Computed values

| crystal | system | method | remark | result |
|---|---|---|---|---|
| CH3C* → CH3* + C* on Ir(211) | - | harmonic transition-state theory on rev-vdW-DF2 | this method missed its lab check on barriers | log10 of the forward rate constant in s⁻¹ at 200 °C -2.3; log10 of the forward rate constant in s⁻¹ at 300 °C 0.5; log10 of the forward rate constant in s⁻¹ at 400 °C 2.5; log10 of the reverse rate constant in s⁻¹ at 300 °C, per site at unit coverages 2.4 |
| Ca/Hf co-substituted AlN in the layered hexagonal phase, kept flat, with cation-site fractions of 4.17% and 4.17%, respectively | stress-free, Al44Ca2Hf2N48 SQS supercell, one configuration | r2SCAN+rVV10 | not checked against measurements | a lattice parameter 3.338 Å; cell parameter c 4.202 Å |
| an isolated pair of neutral In and Ba atoms | lowest electronic state found, head-on collision, by centre-of-mass energy | scalar-relativistic PBE0 | not checked against measurements | classical turning point at 1000 eV 0.738 Å; classical turning point at 3000 eV 0.532 Å |
| DyAlO3 in the hexagonal 4H structure | unstressed | HSE06 on r2SCAN+rVV10 geometries | not checked against measurements; the 4H hexagonal cell's phonons weren't tested | relative energy (perovskite = 0) 527.0 meV per formula unit |